Computed values

r2SCAN+rVV10 run on Cs₄CaGe₃Br₁₂ in Im3̄m, cubic finished: computed band gap = 1.72 eV
r2SCAN+rVV10 run on Na₄EuGe₂Te₆ in C2, monoclinic finished: net magnetic moment μ = 0.00 μB per atom